[r²SCAN + transition-state theory with a kT/h prefactor] a Ge dangling bond (backed by two Si and one Ge) near the interface of SiO2 on relaxed Si0.5Ge0.5(001), 0.9 Å into the Si0.5Ge0.5 from interface 1, total charge -1, reaction: Ge-H + H in a bond of the channel → bare Ge + H2 (remark: one path at one site in one model; the bonds that change differ from those named; the same calculation in HSE06 missed its lab check): decadic logarithm of the forward rate constant in 1/s, corrected for zero-point energy, at 125 °C = 8.4, decadic logarithm of the forward rate constant in 1/s, corrected for zero-point energy, at 400 °C = 10.5, zero-point-corrected log10 of the reverse reaction rate in s⁻¹ at 125 °C = 10.2, zero-point-corrected log10 of the reverse reaction rate in s⁻¹ at 400 °C = 11.5
[optB88-vdW//rev-vdW-DF2] step in which adsorbed cyclo[CH(SiH₃)CHCHCHCH] gives up H to the Mo/Si-terminated MoSi₂(110) surface of tetragonal MoSi₂, leaving cyclo[CH(SiH₂)CHCHCHCH]* (remark: not checked against measurements): reaction energy with each species adsorbed separately = -0.06 eV
[PBE0-D3(BJ)/SMD//B3LYP-D4] acidic Ge–Si hydrolysis (cluster: GeH(SiH₃)(OH)-SiH₃, model for: SiGe, etchant: aq. H₃O⁺), explicit solvation +3 H2O, 1 M etchant, an alternative to the best path found, dissociative (remark: this method missed its lab check; rough, as a constrained structure stands in for a saddle; probably too high, as the hydronium must stay beside the bond; ωB97M-V's barriers for Ge and SiGe are far above those from measured etch rates): overall free-energy barrier ΔG‡ (25 °C, largest climb from the reactants or any earlier minimum) = 191.0 kJ mol⁻¹
[HISS] GaP, Cl(P) center, spin state with total moment 0 μB for defect charge +2 and 1 μB for defect charge +1 (remark: one charge is never the lowest (negative U)): configuration-coordinate difference ΔQ between the q = +2 and q = +1 equilibrium geometries = 0.69 amu^½ Å, ΔR_max between charge states +2 and +1 = 0.04 angstrom
[ωB97M-V//r²SCAN+rVV10 with a CCSD(T) cluster correction] α-cristobalite SiO₂(101) with an F coverage of 4.9 nm⁻², ligand transfer F* + PCl3 → Cl* + PFCl2, which hands Cl to a top Si atom (originally bonded to 3 O and 1 F), 1.63 nm² surface cell (remark: r2SCAN+rVV10 missed its lab check on barriers): intrinsic barrier from the adsorbed state = 2.46 eV, ETS relative to the separated reactants = 2.11 eV, reverse barrier from the adsorbed products = 2.09 eV, effective activation energy Ea,eff (largest uphill climb from any state to a later one, desorption included) = 2.46 eV
[DD-r²SCAN] cubic Y2O3 (Ia-3), Sn on Y's site, on the Y site with 6 O neighbours at a mean 2.28 Å, net spin 0 μB at charge -1 and 1 μB at charge -2 (remark: one charge is never the lowest (negative U)): (2−/−) double acceptor level above the valence band = 6.10 eV, (2−/−) double acceptor level below the conduction band = 0.72 eV
[HSE06 on r²SCAN+rVV10 geometries] Mg-Ge co-doped h-BN-like GaN (12.5% Mg, 12.5% Ge of cation sites), constrained to be planar, relaxed lattice parameters and positions (zero stress), one Ga₃₆Mg₆Ge₆N₄₈ SQS, no configurational averaging (remark: this method missed its lab check): calculated band-gap energy (counting any defect levels) = 2.4 eV
[r²SCAN+rVV10] Zr-substituted perovskite PbTiO₃ (2 Zr on Ti sites per 8 formula units), unstressed P4mm structure, one quasi-random configuration, a ≤ b ≤ c in pseudocubic notation (remark: not checked against measurements; functionals give different forms of the perovskite cell; includes local shifts around the defects): site-averaged Ti polar displacement δa = 0.000 angstrom, b component of the average Ti polar displacement = 0.000 angstrom, average polar displacement of Ti along c = 0.367 angstrom